First-principles data

1. amorphous SiO2 with 4.1 OH per nm², band of the bend of OH bonded to Si (mixed with the Si-O stretch of OH bonded to Si; motion of the slab's own bonds; the lower in wavenumber of 2 such; 2 modes per cell) at the reacting site after the step O-H* + O-Ru(C5H5)* → (O)2Ru* + CpH (earlier: RuCp2 binds at O-H and loses Cp as CpH), 1.5 nm² cell: DFT (PBEsol) (remark: not checked against measurements; one small patch, and a learned potential made the glass; the product may have lower forms) surface-normal component of the infrared intensity per cell 110 km/mol
2. a-In-Ga-O (cation ratio In:Ga = 1:5), O atom (bonded to 1 In and 2 Ga at 1.91 to 2.13 Å), pristine structure from quench run 8: r²SCAN with semicore states (remark: such values missed their lab check; a learned potential made the glass) nuclear quadrupole coupling constant C_Q of ¹⁷O 6.76 MHz
3. shorted FeCAP made of (001)-oriented Pca21 Hf0.5Zr0.5O2 and (111)-oriented, tantalum-terminated TaN electrodes, monodomain ordered-alloy film 8 cation layers thick, rock-salt TaN strained into registry with it, atomically sharp interfaces, cubic fluorite taken as zero polarization, F added to the top interface at 1/2 per outermost cation, P_down state (away from the top electrode): r²SCAN+rVV10 (remark: not checked against measurements; an electrode reconstructed) bulk-normalized out-of-plane polarization at the film's midplane 107 %
4. B in a subsurface interstitial site below the N-terminated (10-11) face of TaN in the ε phase, B in its lowest-energy position at depths up to 2.15 Å, 1.2 atoms nm⁻²: rev-vdW-DF2 (remark: metastable, as a structure with a displaced host atom lies over 1 eV lower) lowest of the three vibrational frequencies of B (host atoms fixed) 339 cm⁻¹, frequency ν of the second stiffest of the three localized B modes with the host held fixed 595 cm⁻¹, highest of three vibrational eigenfrequencies with only the B atom free to move 893 cm⁻¹
5. o-hafnium(IV) oxide in Pca21, complex of lanthanum incorporated on the hafnium sublattice and hydrogen in an interstitial position, charge -1, spin 1/2, about C1 symmetry, nucleus: Hf with 7 O at 2.02 to 2.26 Å, 4.28 Å from the atom with the most spin: PBEsol on HSE06 geometries (remark: this charge is never the stable one; the electron may be partly the host's own; the isotropic part lacks core polarization) A_iso(¹⁷⁷Hf) 22.1 MHz, ¹⁷⁷Hf dipolar HFC A_dip (A∥ = A_iso + 2A_dip) 1.36 MHz
6. the aqueous cleavage of the Si-O bond of Si(C2H5)(CH3)2-OSiH3 (a cluster model of a silylated oxide or low-k film) by HF, 3 further explicit waters, etchant at 1 mol/L, direct path with no adduct: r²SCAN-D4/SMD//B3LYP-D4 (remark: this method missed its lab check) Gibbs free energy barrier at 25 °C (largest rise from the reactants or any preceding minimum) 99.2 kJ mol⁻¹, log₁₀(k_TST/s⁻¹) per bond (25 °C, [etchant] = 1 M) -4.6
7. Al on the Si site at the coincidence interface between tetragonal MoSi2(110) and N-terminated TiN(111), solute at the most open of the Si sites, 0.71 nm² of interface per solute, matching 4:9 surface unit cells, rotated 0.1°, TiN at 0.9% and 0.6% strain: DFT (r2SCAN) (remark: not checked against measurements; an idealized interface, with no sites tried inside the TiN; the solute relaxes over 1 Å off that site) segregation energy E_seg (zero: solute substituting in bulk MoSi2, negative: bound) -0.04 eV
8. Ag at the coincidence interface of Ir(111) with β-Si3N4(0001), one solute atom per 1.60 nm², matched at 25:3 surface cells, rotated by 30°, Si3N4 strained by 3.2% and 3.2%: RPBE (remark: the same calculation in r2SCAN missed its lab check; an idealized interface, with no sites tried inside the Si3N4; the fracture surfaces are metastable) ΔW_sep per solute atom (Rice-Wang), solute on the Ir fracture surface, negative for embrittlement -0.32 eV
9. Mo(N(CH3)2)4 adsorbed on Mo(321) precovered with 16.2 B per nm², 1.67 nm² cell: rev-vdW-DF2 (remark: includes a transfer of charge that depends on the cell, and is probably overstated) net Bader charge of the adsorbate 0.46 e, adsorption-induced work function shift Δφ -1.70 eV, highest harmonic vibrational frequency of the adsorbate 3044 cm⁻¹
10. GaN (0001) growth surface, 2×2, with N adatoms and H surface coverage, reaction NH2(g) + H* → NH3(g) (abstraction by a radical) at a surface N adatom, slab model with a 1.05 nm² lateral cell: RPBE//r²SCAN+rVV10 (remark: r2SCAN+rVV10 missed its lab check on barriers; the products lie above the transition state; the saddle covers only part of the step; the saddle may be that of another motion) E_act, measured from the start of the reaction coordinate 0.27 eV, transition-state energy relative to the separated reactants -0.33 eV
11. 4H-carborundum, complex of boron incorporated on the carbon sublattice and beryllium incorporated on the silicon sublattice, 4H polytype, charge -2, spin 1/2, on the hexagonal site of Si and the quasi-cubic site of C, about Cs symmetry, nucleus: Si with 3 C at 1.89 to 1.91 Å and 1 B at 1.91 Å, 1.91 Å from the atom with the most spin: DD-PBE0 on HSE06 geometries (remark: the isotropic part lacks core polarization) A_iso(²⁹Si) 20.8 MHz, A_dip(²⁹Si) (A∥ = A_iso + 2A_dip) 1.10 MHz
12. SiHI2 adsorbed on Si-terminated tetragonal WSi2(112) precovered with 6.4 CH per nm², 1.24 nm² cell: r²SCAN+rVV10//rev-vdW-DF2 (remark: the same calculation in rev-vdW-DF2 missed its lab check on clean surfaces; the surface itself rearranges; the layer rearranges into a higher form than its reference, and a lower one may exist; an adsorbed state may be short-lived) ΔE_ads relative to the clean surface (positive = weaker adsorption) 0.50 eV
13. HfZrO4 in Pc, S on O's site, on the O site with 2 Hf + 2 Zr neighbours at a mean 2.19 Å, net spin 0 μB at charge +4 and 1 μB at charge +3, in a metastable form at charge +3: DFT (r2SCAN) (remark: it has rearranged away from the named sites; one charge is never the lowest (negative U); the host also self-traps holes; such energies were too low in their lab check) optical ionization energy (vertical) for hole detrapping from charge +4 3.92 eV
14. H-terminated Ge(110) except at the reaction site, reaction Ga(C2H5)3(g) → Ga(C2H5)2* + C2H5* (dissociative adsorption) at two bonded surface atoms (bare Ge and bare Ge), slab model with a 1.36 nm² lateral cell: HSE06-D3(BJ)//r²SCAN+rVV10 (remark: r2SCAN+rVV10 missed its lab check on barriers; a lower path may exist) E_a (relative to the adsorbed state) 0.17 eV, transition-state energy relative to the separated reactants -0.77 eV, activation energy of the reverse reaction 1.59 eV, energetic span of the reaction path (largest rise from any state to a later one) 0.17 eV
15. antipolar orthorhombic (Pbca) HfO2 doped with 6.25 cat.% Ca, charge-compensated by oxygen vacancies on 3.12% of the O sites, Hf30Ca2O62 SQS supercell, one configuration, matched to the polar phase's (001) plane at 0% biaxial strain, own lowest-energy orientation: DFT (PBEsol) (remark: not checked against measurements) short lattice constant of the pseudocubic cell 5.022 Å, intermediate edge length of the pseudocubic cell 5.073 Å, longest pseudocubic lattice parameter 5.238 Å
16. SnF4(001), reaction Sn* + F* + SiBr4(g) → SnBr* + SiFBr3(g) at a top Sn atom (originally bonded to 6 F), 1.65 nm² cell: ωB97M-V//r²SCAN+rVV10 (remark: not checked against measurements) reaction energy ΔE for taking up the ligand -1.09 eV
17. a-InGaZnO (In:Ga:Zn = 5:1:3), O atom (bonded to 2 In and 1 Ga; 3.07 Å from the defect) at an O vacancy (charge 0; the missing O was bonded to 4 In; nearest metals In at 1.8 Å, In at 1.9 Å, In at 1.9 Å, In at 3.6 Å and In at 3.7 Å): HSE06 on r²SCAN geometries (remark: such values missed their lab check; a learned potential made the glass) nuclear quadrupole coupling constant C_Q of ¹⁷O 4.83 MHz
18. polar o-phase (Pca21) Hf0.5Zr0.5O2 (111) layer between two grounded Rh (111) contacts, 6 cation planes thick, ordered alloy, fcc Rh strained to fit the film, abrupt single-domain model, polarization counted from cubic fluorite, with 1/2 O removed and 1/2 F added for each outermost cation at its top interface, polarized toward the top interface: r²SCAN+rVV10 (remark: not checked against measurements) electric field across the film thickness (negative when opposing the polarisation) -0.2 MV/cm
19. H_i in a-In-Al-Zn-O (In:Al:Zn = 3:1:2), structure 2, 154 atoms per cell: r²SCAN + transition-state theory (remark: a learned potential made the glass; not checked against measurements) D_H/D_D at 100 °C 1.3, D_H/D_D at 200 °C 1.3, D_H/D_D at 300 °C 1.3, D_H/D_D at 400 °C 1.3
20. surface reaction Al(C2H5)I2* → Al(C2H5)I* + I* over θ-CuAl2(101) (Al/Cu termination): harmonic transition-state theory on RPBE//rev-vdW-DF2 log10(k_1/s⁻¹), forward step, T = 200 °C 12.4, log10(k_1/s⁻¹), forward step, T = 300 °C 12.4, log10(k_1/s⁻¹), forward step, T = 400 °C 12.3, log10(k_rev/s⁻¹) at 300 °C, per site at unit coverages 11.4, log10 of the reactive sticking coefficient at 300 °C 0.0
21. Zr on S's site in free-standing monolayer 2H-WS2: rev-vdW-DF2 (remark: such values missed their lab check) transition level ε(0/+) measured from the VBM 0.05 eV, transition level ε(0/+) measured down from the CBM 1.81 eV, vacuum-aligned ε(+1/0) -5.88 eV, transition level ε(-/0) measured from the VBM 2.21 eV, transition level ε(-/0) measured down from the CBM -0.34 eV, vacuum-aligned ε(0/-1) -3.72 eV
22. gallium vacancy near the heterointerface of pseudomorphic Al0.25Ga0.75N grown on GaN(0001), Al0.25Ga0.75N side of interface 2, which is the N-polar (000-1) face of GaN, 6.1 Å in, 4 N nearest neighbours: DFT (r2SCAN) (remark: one site in one model; a broken-symmetry spin state; the same calculation in HSE06 missed its lab check) U_eff (q = 0) 0.92 eV
23. clean α-Al2O3(0001) surface, ordered monolayer of the carboxylic acid C12H25NO2 (R-COOH → RCOO* + H*, R = 11-aminoundecyl, H* on a surface anion), 2-molecule cell, 3.41 molecules/nm²: rev-vdW-DF2 (remark: this kind of calculation missed its lab check; such changes were mostly too negative) Φ_coated − Φ_uncoated (step in E_vac at zero band bending) -1.40 eV
24. a-Ga-Zn-O (cation ratio Ga:Zn = 2:1), O atom (neighbours Ga at 1.89 Å (which has 4 O), Ga at 1.92 Å (4 O), Ga at 1.94 Å (4 O); 2.19 Å from the defect) at an O vacancy (charge +2; the missing O was bonded to 3 Ga; nearest metals Ga at 1.7 Å, Ga at 1.9 Å, Ga at 2.5 Å, Ga at 3.3 Å and Zn at 3.3 Å): r²SCAN ΔSCF (remark: not checked against measurements; a learned potential made the glass; includes a lasting rearrangement of the glass; without the cell's charged background, about 0.2 eV higher per unit of positive charge) ΔBE(O 1s) relative to the O mean in the defect-free film 0.71 eV
25. low-density non-crystalline InGaZnO4 (mass density 5.24 g/cm³), O atom (bonded to 2 In and 2 Zn; 2.87 Å from the defect) at an O vacancy holding one H (charge -1; as H on metal; the missing O was bonded to 2 In and 1 Zn; nearest metals In at 1.5 Å, In at 1.8 Å, Zn at 2.1 Å, Ga at 3.3 Å and Zn at 3.5 Å): DFT (r2SCAN) (remark: not checked against measurements; a learned potential made the glass; it may ionize in a larger cell; metals trap two of the electrons, and in HSE06 such forms are almost never as stable as charge +1; without the cell's charged background, about 0.2 eV higher per unit of positive charge; with the core hole its sign may differ) initial-state contribution to the O 1s binding energy shift from the average over O atoms in the defect-free film -0.07 eV, initial-state chemical shift of the O 1s XPS binding energy from the same atom's defect-free value 0.22 eV
26. a-Ga-Zn-O (cation ratio Ga:Zn = 1:5), 78 O atoms, pristine structure from quench run 4: DFT (r2SCAN) (remark: not checked against measurements; a learned potential made the glass) atom-to-atom spread (1σ) of the initial-state O 1s shift 0.31 eV, minimum initial-state O 1s binding energy shift relative to the mean -0.52 eV, maximum initial-state O 1s binding-energy shift relative to the mean over these atoms 0.91 eV
27. antiparallel bilayer of H-WTe2 in AbA BaB stacking, atomic planes listed from the bottom, A/B/C for anions and a/b/c for cations: rev-vdW-DF2 (remark: not checked against measurements; sensitive to the choice of valence shells) vertical distance between the nearest atomic planes of adjacent layers 3.405 Å
28. HfO2:La (Pca2₁, 6.25% cation-site substitution, 1.56% of O sites vacant for charge balance), biaxially strained (+1%) (111) film, single Hf30La2O63 SQS, coherent polarization reversal, O-crossing path through Pbcm (cation planes traversed): DFT (LDA) (remark: the same calculation in r2SCAN+rVV10 missed its lab check; real films switch at far lower fields) homogeneous-switching coercive field from the path's steepest slope, forward 20.4 MV/cm, homogeneous-switching coercive field from the path's steepest slope, backward 18.8 MV/cm
29. diamond cubic elemental silicon in Fd-3m, complex of substitutional gallium and substitutional zinc, μ_tot(q = 0) = 1 μB, μ_tot(q = -1) = 0 μB: DD-r²SCAN + one-dimensional multiphonon theory with HSE06 coupling (remark: depends on the cell's size; from an extrapolated curve; other routes probably dominate; such values missed their lab check badly, and real capture can be far faster) hole capture cross section by direct multiphonon emission at 300 K for the defect in charge state -1 4.9e-16 cm²
30. AuSn in P63/mmc, NiAs-type phase, stretched in the [0001] direction under uniaxial stress conditions: DFT (PBEsol) true tensile stress at 10% strain 4.31 GPa
31. gaseous Ta(SH)4, name: tetrakis(sulfanyl)tantalum: G0W0@ωB97X-D3(BJ)//ωB97X-D3(BJ) (remark: not checked against measurements) ionisation energy of occupied level 7, counted from the highest, degenerate levels grouped 11.3 eV, ionisation energy of occupied level 8, counted from the highest, degenerate levels grouped 12.0 eV, ionisation energy of occupied level 9, counted from the highest, degenerate levels grouped 14.1 eV, ionisation energy of occupied level 10, counted from the highest, degenerate levels grouped 14.4 eV, ionisation energy of occupied level 11, counted from the highest, degenerate levels grouped 14.7 eV, ionisation energy of occupied level 12, counted from the highest, degenerate levels grouped 22.1 eV
32. amorphous In-Ga-Zn oxide (In:Ga:Zn = 3:1:1), Zn atom (bonded to 4 O at 1.91 to 2.07 Å), defect-free, quenched sample 8: LAK on r²SCAN geometries (remark: such values missed their lab check; a learned potential made the glass) ⁶⁷Zn quadrupole coupling C_Q (eQV_zz/h) -24.2 MHz